{"compound": "LuSc3Au4Sn4", "space_group": "P-43m", "method": "HSE06", "calculated energy gap [eV]": 0.30}